HSE06 ΔSCF on r2SCAN+rVV10 geometries predicts that a surface Ga atom (bonded to 3 As, and to P of the adsorbate; 0.5 Å below the adsorbate-free surface's top heavy atom) beside intact adsorbed PH3 on bare, unpassivated (110) GaAs (adsorbed at an areal density of 0.74/nm²) (remark: its lab check passed, but had no case like this) has a gallium 2p3/2 core-electron binding energy shift (ΔCEBE) from the same level in the substrate of 0.11 eV.
PBEsol ΔSCF on r2SCAN+rVV10 geometries gives a surface Ga atom (bonded to 3 O, and to F of the adsorbate; 0.1 Å above the adsorbate-free surface's top heavy atom) beside reacted MoF6 (split into F4Mo (on Ga and O) and 2 × F (on Ga)) on bare β-Ga2O3(010) (coverage 0.73 per nm²) (remark: its lab check passed, but had no case like this; the surface is metastable, as it has a lower form; other products may be lower) a gallium 2p3/2 core-electron binding energy shift (ΔCEBE) from the same level in the substrate of -0.46 eV.
r2SCAN ΔSCF on r2SCAN+rVV10 geometries gives a surface Ga atom (bonded to 5 O; 4.8 Å below the adsorbate-free surface's top heavy atom) beside the adsorbed product of the step O-H* + O-Ta(NMe2)4* → (O)2Ta(NMe2)3* + HNMe2 (earlier: Ta(NMe2)5 binds at O-H and loses NMe2 as HNMe2) on amorphous InGaZnO4 with a surface OH density of 6.9 nm⁻² (adsorbed at an areal density of 0.86/nm²) (remark: its lab check passed, but had no case like this; one small patch, and a learned potential made the glass; the surface is metastable, as it has a lower form; the product may have lower forms) a gallium 2p3/2 core-electron binding energy shift (ΔCEBE) from the same level in the substrate of 0.02 eV, an initial-state contribution to the Ga 2p3/2 core-level shift relative to the substrate peak of 0.05 eV and a Ga 2p3/2 XPS shift due to final-state effects, measured from the substrate's own peak of -0.03 eV.
r2SCAN ΔSCF on r2SCAN+rVV10 geometries gives a surface Ga atom (bonded to 2 As, and to O of the adsorbate; 1.1 Å below the adsorbate-free surface's top heavy atom) beside reacted O3 (split into O2 (on As and Ga) and O (on As and Ga)) on bare, unpassivated (110) In0.5Ga0.5As (adsorbed at an areal density of 0.69/nm²) (remark: its lab check passed, but had no case like this; the alloy is an ordered stand-in; other products may be lower) a gallium 2p3/2 core-electron binding energy shift (ΔCEBE) from the same level in the substrate of 0.47 eV, an initial-state contribution to the Ga 2p3/2 core-level shift relative to the substrate peak of 0.17 eV and a Ga 2p3/2 XPS shift due to final-state effects, measured from the substrate's own peak of 0.30 eV.
HSE06 ΔSCF on r2SCAN+rVV10 geometries predicts that a surface Ga atom (bonded to 3 N, and to Cl of the adsorbate; 0.1 Å below the adsorbate-free surface's top heavy atom) beside reacted AlCl3 (split into AlCl2 (on Ga and N) and Cl (on Ga)) on bare GaN(10-10) (coverage 1.01 per nm²) (remark: its lab check passed, but had no case like this; other products may be lower) has a gallium 2p3/2 core-electron binding energy shift (ΔCEBE) from the same level in the substrate of 1.08 eV.